Calculated properties

HSE06 on r²SCAN geometries predicts that a Ga atom (bonded to 4 O; 3.08 Å from the defect) at an O vacancy holding one H (charge +1; as H on metal; the missing O was bonded to 2 Ga and 1 Zn; nearest metals Ga at 1.9 Å, Zn at 2.7 Å, Ga at 3.1 Å, Zn at 3.2 Å and Ga at 3.3 Å) in low-density amorphous InGaZnO$_4$ (5.24 g/cm³) (remark: such values missed their lab check; a learned potential made the glass) has a C_Q (e²qQ/h) of ⁷¹Ga of -21.7 MHz.